Calculated properties

| Compound | Space group | System | Functional | Remark | Result |
|---|---|---|---|---|---|
| interstitial H near the interface of nitrided SiO2 on Si(110) | - | 0.5 Å into the amorphous SiO2 from interface 1, bonded to 1 N at charge +1, bonded to 1 Si at charge -1 | HISS | one site in one model; the H stays a proton, with its electrons on the stack's own atoms; the same calculation in HSE06 missed its lab check | effective correlation energy U for defect charge q = 0 -0.53 eV |
| Ni3Si | Pm-3m, no. 221 | dissolved Zr, rich limits set by the pure elements or spontaneous vacancies, ignoring other compounds | DFT (r2SCAN) | this method missed its lab check | equilibrium E_a for Ni-vacancy-assisted diffusion from the ground-state site, Ni-rich 4.20 eV; activation energy for Ni-vacancy-mediated diffusion at equilibrium under Si-rich conditions, referenced to the most stable site 1.65 eV |
| rock-salt MgO | - | Ga dopant on a Mg site, charge 0, spin 1/2, about Oh symmetry, nucleus: O with 5 Mg at 2.06 to 2.11 Å and 1 Ga at 2.19 Å, 2.19 Å from the atom with the most spin, mean of 6 alike | r²SCAN on HSE06 geometries | this charge is never the stable one; in a test radical the isotropic part was over 25% off the all-electron value | ¹⁷O A_iso -123 MHz; anisotropic ¹⁷O hyperfine coupling constant b (A∥ = a + 2b) -10.4 MHz |
| 4H-SiC | - | Si vacancy defect next to an interstitial F atom, 4H polytype, charge -1, Cs symmetry, atom: the defect's F, with 1 C as neighbours | HSE06 at r²SCAN's lattice | the ground state's spin is unsure | Einstein frequency along the stiffest axis (all other atoms fixed) 665 cm-1 |
| reaction 2/3 ScSi(s) + SiH2Cl2(g) → 2/3 ScCl3(s) + 5/3 Si(s) + H2(g) | - | - | r²SCAN+rVV10//rev-vdW-DF2 | not checked against measurements | electronic contribution to the reaction energy -2.10 eV; reaction free energy at 200 °C with each gas at 1 bar -1.84 eV; reaction free energy at 300 °C with each gas at 1 bar -1.78 eV; reaction free energy at 400 °C with each gas at 1 bar -1.73 eV |
| ligand substitution reaction [Cr(C3H4N2)(H2O)5]³⁺ + C3H4N2 → [Cr(C3H4N2)2(H2O)4]³⁺ + H2O in water | - | ligand, in any protonation state: pyrazole | ωB97M-V/SMD//B3LYP-D4 with 12 explicit outer waters | this method missed its lab check; the method's mean absolute error on like measurements is 2.5 log units | decadic logarithm of the complexation constant at 25 °C 4.1; standard Gibbs free energy of reaction at 25 °C -23.6 kJ/mol |
| amorphous Ga-Zn-O with Ga:Zn = 2:1 | - | Ga atom (neighbours O at 1.90, 1.98, 2.00 and 2.04 Å; H at 1.57 Å; nearest metal Ga at 2.89 Å; 1.57 Å from the defect) at interstitial H (charge -1; as H on metal; nearest metals Ga at 1.6 Å, Ga at 2.5 Å, Ga at 2.9 Å, Ga at 3.0 Å and Ga at 3.2 Å) | r²SCAN ΔSCF | not checked against measurements; a learned potential made the glass; usually not the lowest form at this charge; without the cell's charged background, about 0.2 eV higher per unit of positive charge | Ga 2p core-level binding energy shift relative to the Ga average in the defect-free film -0.24 eV |
| wurtzite-structure AlN with an overall cation-site Y fraction of 25% and the dopants filling adjacent cation layers along c in turn | - | stress-free, Al36Y12N48 cell, uniform polarization reversal through the layered hexagonal structure | r²SCAN+rVV10 | not checked against measurements | ferroelectric switching barrier 317.2 meV per formula unit; ΔE(reversed − initial), same dopant site occupancy 0.1 meV per formula unit |
| CH3NCH2 adsorbed on Co/Si-terminated CoSi2(110) | - | - | detailed balance with unit sticking on optB88-vdW//rev-vdW-DF2 | the same calculation in rev-vdW-DF2 missed its lab check on binding energies | desorption rate constant at 200 °C, log10(k/s⁻¹) -2.7; desorption rate constant at 300 °C, log10(k/s⁻¹) 0.8; desorption rate constant at 400 °C, log10(k/s⁻¹) 3.2 |
| CH2CCH2(ads) → CH2CCH(ads) + H(ads) on tetragonal MoSi2(110) (Mo/Si termination) | - | - | rev-vdW-DF2 | not checked against measurements | surface reaction energy ΔE, each adsorbate in its own cell 0.14 eV |
| amorphous In-Ga-O with In:Ga = 1:2 | - | O atom (bonded to 3 Ga; 3.98 Å from the defect) at interstitial H (charge -1; as a hydroxyl; nearest metals Ga at 2.5 Å, Ga at 2.5 Å, Ga at 2.5 Å, Ga at 2.6 Å and In at 2.8 Å) | HSE06 on r²SCAN geometries | such values missed their lab check; a learned potential made the glass; metals trap two of the electrons, and in HSE06 such forms are almost never as stable as charge +1; includes a lasting rearrangement of the glass | C_Q (e²qQ/h) of ¹⁷O 4.93 MHz |
| zinc-blende BAs | - | Fe dopant on a B site, in its lowest form at each charge | DFT (r2SCAN) | the spin is unsure; not checked against measurements | one third of the trace of the isotropic elastic dipole tensor, Tr(P)/3, in the 0 charge state (positive if the defect expands the lattice) 13.4 eV |
| bare (100)-oriented copper surface | - | S atom (bonded to 2 H, and to Cu of the surface) of intact adsorbed H2S, coverage 0.99 per nm² | RPBE ΔSCF on r²SCAN+rVV10 geometries | - | S 2p3/2 core-level binding energy relative to E_F (calibrated against one experimental peak) 164.08 eV |
| gas-phase formation of Al(CH3CH2O)Cl2 and HCl from AlCl3 and CH3CH2OH by protonolysis | - | - | ωB97X-D3(BJ) | - | length of the new aluminum–oxygen bond in the first reaction product 1.67 angstrom; Mayer bond order of the new Al-O bond in the first product 1.26; partial atomic charge (Hirshfeld) on Al in product 1 0.60 e; H-Cl bond length in the second product (bond formed by the reaction) 1.28 angstrom; MBO(H–Cl) for the new bond in the second product 0.99 |
| InP | F-43m | perfect screw dislocation, Burgers vector 1/2⟨110⟩, line along ⟨110⟩, core structure: shuffle set, in the middle of a six-membered ring, dipole array with cores 20 Å apart | DFT (r2SCAN) | not checked against measurements | d_min(In-P) at the core 2.50 angstrom; largest In–P bond distance in the core region 2.76 angstrom |
| the gas-phase ligand exchange InHF2 + AlH3 → InH2F + AlH2F | - | - | ωB97X-D3(BJ) | - | reaction entropy ΔS_r (298 K, 1 bar) 7.4 J/(mol K); ZPE contribution to the enthalpy of reaction 2.3 kJ/mol |
| low-density a-InGaZnO4 (ρ = 5.24 g/cm³) | - | O atom (neighbours Zn at 1.91 Å (which has 3 O), In at 2.06 Å (4 O), In at 2.29 Å (6 O); 1.98 Å from the defect) with the most spin in its sphere at an O vacancy with one H 3.8 Å away (charge 0; as H on metal; the missing O was bonded to 1 In and 2 Zn; the metals nearest to the vacant site are Zn at 1.8 Å, In at 1.9 Å, Zn at 2.1 Å, Zn at 2.5 Å and Zn at 3.2 Å) | LAK on r²SCAN geometries | a learned potential made the glass; this form is never the stable one in HSE06 | s-projected atomic spin population (PAW sphere) 0.008 electrons; atomic p spin population (PAW sphere) 0.127 electrons |
| reaction 23 Mo2N(s) + Mo(C6H6)2(g) → 12 Mo2C(s) + 23 MoN(s) + 6 H2(g) | - | - | rev-vdW-DF2 | this method missed its lab check, putting depositions too far uphill | electronic contribution to the reaction energy -8.66 eV; reaction free energy at 200 °C with each gas at 1 bar -11.52 eV; reaction free energy at 300 °C with each gas at 1 bar -11.82 eV; reaction free energy at 400 °C with each gas at 1 bar -12.11 eV |
| alpha-Al2O3 | - | Zr dopant on an Al site next to an interstitial H atom, charge -1, spin 1/2, about C1 symmetry, nucleus: Al with 6 O at 1.85 to 2.01 Å, 3.44 Å from the atom with the most spin | PBEsol on HSE06 geometries | - | aluminum-27 nuclear quadrupole coupling eQV_zz/h -5.43 MHz; spin density integrated over the atom's Voronoi cell 0.004 electrons |
| a-HfO2 (6.7 F/nm²) | - | Cl atom (in Cl5Si2; bonded to Si; one of 4 alike) of reacted Si2Cl6 (split into Cl5FSi2 (with F from the slab, on Hf) and Cl (on Hf)), coverage 0.84 per nm² | r²SCAN ΔSCF on r²SCAN+rVV10 geometries | not checked against measurements; one small patch, and a learned potential made the glass; the surface is metastable, as it has a lower form; other products may be lower | ΔBE(Cl 2p3/2) vs. Cl bonded to Si in Si2Cl6(g) -0.29 eV; ΔBE_initial(Cl 2p3/2) vs. Cl bonded to Si in Si2Cl6(g) 0.61 eV; final-state term of ΔBE(Cl 2p3/2) vs. gas-phase Si2Cl6 (reference Cl bonded to Si) -0.90 eV |
| amorphous In-Zn-O with In:Zn = 1:5 | - | O atom (neighbours Zn at 1.99 Å (which has 4 O), Zn at 2.00 Å (4 O), Zn at 2.07 Å (4 O), In at 2.33 Å (6 O), In at 2.34 Å (6 O)), defect-free, quenched sample 5, 1 eV broadening, energy scale calibrated to ZnO's measured peak | r²SCAN with half a core hole | such values missed their lab check; a learned potential made the glass | O K-edge XANES onset energy at σ = 0.25 Mb 532.01 eV; intensity-weighted mean energy of the O K-edge absorption (528–548 eV) 538.49 eV; E_peak (O K-edge XAS, peak 1 of 2) 534.3 eV; O K-edge photoabsorption peak location (no. 2 of 2) 537.7 eV |
| transition state of the gas-phase oxidative addition TaHCp2 + SiH4 → TaH2(SiH3)Cp2 | - | triplet path, step 1 of 2 | ωB97X-D3(BJ) | - | unsigned imaginary frequency ν_i 278 cm-1; hydrogen–silicon interatomic distance for the additional bond joining the reactants 2.06 angstrom; MBO(H–Si) for the additional bond between reactants 1 and 2 0.19; q_Hirshfeld (first reactant fragment) 0.21 e; sum of atomic spin populations over the first reactant 1.69 |
| the gas-phase ligand exchange HfH2Cl2 + SiH4 → HfH3Cl + SiH3Cl | - | - | ωB97M-V//ωB97X-D3(BJ) | not checked against measurements | ΔH_r(T = 298 K) 129.8 kJ/mol; ΔG_r at 1 bar and 100 °C 126.1 kJ/mol; ΔG_r at 1 bar and 200 °C 124.8 kJ/mol; ΔG_r at 1 bar and 300 °C 123.5 kJ/mol; ΔG_r at 1 bar and 400 °C 122.0 kJ/mol |
| breaking of the Si-N bond by H2PO4⁻(aq) in SiN_x modeled as the cluster Si(NHSiH3)(OH)2-NHSiH3 | - | 3 further explicit waters, etchant at 1 mol/L, associative path | r²SCAN-D4/SMD//B3LYP-D4 | this method missed its lab check | G(reactant complex) − G(separated reactants) at 25 °C 0.5 kJ/mol; Gibbs free energy of the first transition state (Si-O bond formation) relative to the separated reactants at 25 °C 50.8 kJ/mol; G_rel of the intermediate (adduct, 25 °C, separated reactants as reference) -5.5 kJ/mol; Gibbs free energy of TS2 (Si–N bond cleavage) relative to the separated reactants at 25 °C -0.7 kJ/mol; ΔG(separated reactants → product complex) at 25 °C -39.7 kJ/mol |
| the gas-phase protolysis Sn(CH3O)3Cl + CH3OH → Sn(CH3O)4 + HCl | - | - | transition-state theory with Eckart tunneling on r²SCAN-D4//ωB97X-D3(BJ) | the same calculation in ωB97M-V missed its lab check on rates | common logarithm of the high-pressure limiting rate coefficient in cm³ molecule⁻¹ s⁻¹ at 100 °C -19.4; common logarithm of the high-pressure limiting rate coefficient in cm³ molecule⁻¹ s⁻¹ at 200 °C -18.0; common logarithm of the high-pressure limiting rate coefficient in cm³ molecule⁻¹ s⁻¹ at 300 °C -17.2; common logarithm of the high-pressure limiting rate coefficient in cm³ molecule⁻¹ s⁻¹ at 400 °C -16.8 |
| Sn at the Σ5 (001) twist grain boundary in fcc Ir | - | substituting for Ir, 2.71 solute atoms per nm² | LAK + Landauer transport | the same calculation in r2SCAN missed its lab check on pure metals' clean boundaries; may not be converged | increase in resistance-area product over the clean boundary 0.363 fΩ m²; RA 0.987 fΩ m²; mean electron reflection probability 66.3 %; G/A (Landauer) 0.6717 ×10¹⁵ S/m² |
| substitutional Ru on Al sites at the Σ5 (310)[001] STGB in L1₂ Al3Sc | - | 1.89 solute atoms per nm² | LAK + Landauer transport | the same calculation in r2SCAN missed its lab check on pure metals' clean boundaries; may not be converged | increase in resistance-area product over the clean boundary -0.12 fΩ m²; RA 1.69 fΩ m²; mean electron reflection probability 49.4 %; G/A (Landauer) 0.2918 ×10¹⁵ S/m² |
| wurtzite GaN | P63mc, no. 186 | Be dopant on a Ga site next to a S dopant on a N site, charge 0, Cs symmetry, local vibrational mode: the 2nd highest of 5, in a phonon gap | DFT (r2SCAN) | - | fraction of the mode's kinetic energy localized on the defect's Be atom 0.30; fraction of the mode's kinetic energy on one N atom 1.76 Å from the defect Be atom 0.26; fraction of the mode's kinetic energy on an N atom 1.75 Å from the defect's Be (larger fraction of 2 such atoms) 0.10; proportion of the vibrational mode's kinetic energy carried by an N neighbour 1.75 Å away from the Be of the defect (lesser share of 2 such neighbours) 0.10; fraction of the mode's kinetic energy on one S atom 2.14 Å from the defect Be atom 0.05; angle between the c axis and the displacement of the defect Be atom 21 ° |
| amorphous Ga-Zn oxide (Ga:Zn = 1:1) | - | O atom (bonded to 1 Ga and 2 Zn; 2.60 Å from the defect) at interstitial H (charge -1; as H on metal; nearest metals Zn at 1.7 Å, Ga at 1.8 Å, Zn at 2.6 Å, Ga at 2.7 Å and Zn at 2.7 Å) | DFT (r2SCAN) | not checked against measurements; a learned potential made the glass; usually not the lowest form at this charge; without the cell's charged background, about 0.2 eV higher per unit of positive charge; with the core hole its sign may differ | O 1s XPS binding energy shift (initial-state approximation) referenced to the mean of all O sites in the defect-free film -0.68 eV; defect-induced initial-state shift in the O 1s binding energy of the same atom -0.33 eV |
| amorphous hydrogenated silicon carbide (a-SiC:H) containing 42 at.% hydrogen (Si40C44H60 model) | - | reaction Si-H + HBr → Si-Br + H2 of one molecule with one Si-H bond, at one 1.49 Å bond picked as typical, with the attacked Si bonded to 2 H and 2 C, and the leaving H to 1 Si | rev-vdW-DF2 on r²SCAN+rVV10 geometries | the same calculation in r2SCAN+rVV10 missed its lab check on reaction energies; the glass is a bond-switching model | overall reaction energy from the separated molecule and glass to the reacted glass and gaseous by-product (negative if exothermic) -0.12 eV |
| polar orthorhombic (Pca21) Hf0.5Zr0.5O2 with La on 3.12% of the cation sites and H on 1.56% of the anion sites | - | stress-free, one quasi-random Zr16Hf15LaO63H cell | DFT-PBEsol | not checked against measurements | K_VRH 208 GPa; shear modulus (Voigt–Reuss–Hill average) 104 GPa |
| perovskite BaTiO3 with 1 Ga substituting for Ti and 1 H interstitial per 8 formula units | - | lowest arrangement found, stress-free, space group P1, pseudocubic axes a ≤ b ≤ c | DFT-PBEsol | the same calculation in PBEsol on the r2SCAN+rVV10 structure missed its lab check | electronic dielectric constant along a 5.95; relative permittivity at optical frequencies for E ∥ b 5.71; electronic (ion-clamped) permittivity along c 5.56 |